First-principles data

Formula & Space group & Theory & Remark & Energy difference ΔE with respect to the Cmmm ordered configuration [meV per atom] \\
\hline
ordered GaSb0.5As0.5 & Ima2 & MACE-MPA-0 (machine-learned potential) & doubtful: a label or description may not fit the structure that was computed & 16.28 \\